DFT results

At the DFT (r2SCAN) level, huanzalaite (MgO4W) (NM calculation) shows a modulus of elasticity in shear of 67 GPa and a Young's modulus E of 175 GPa.
At the DFT (r2SCAN) level, Ce2H3Sb in P-3m1 shows a modulus of elasticity in shear of 37 GPa and a Young's modulus E of 94 GPa.
At the DFT (r2SCAN) level, half-Heusler InLiSn shows a modulus of elasticity in shear of 28 GPa and a Young's modulus E of 69 GPa.
At the DFT (r2SCAN) level, NiMnO2(OH)2 in P21/c shows a modulus of elasticity in shear of 111 GPa and a Young's modulus E of 277 GPa.